With rev-vdW-DF2, we obtain for CH2NC adsorbed on Si/Ti-terminated C54-TiSi2(131) (axes a < b < c) a shortest bond from adsorbate C to surface Si of 1.85 Å, a shortest bond from adsorbate C to surface Ti of 2.05 Å, a shortest bond from adsorbate N to surface Ti of 2.12 Å, a longest C-N bond length within the adsorbate of 1.36 Å and a C-H bond length within the adsorbate of 1.09 Å. With rev-vdW-DF2, we obtain for CH₃CH₂CH₂CH on Co/Si-terminated CoSi₂(110) a shortest bond from adsorbate C to surface Si of 1.93 Å and a longest C-C bond length within the adsorbate of 1.53 Å.